Q: What does HSE06 give for bismuth telluroiodide (BiTeI) (space group P3m1)?
A: The highest vibrational frequency at Γ including longitudinal-transverse optical splitting is 156 cm-1.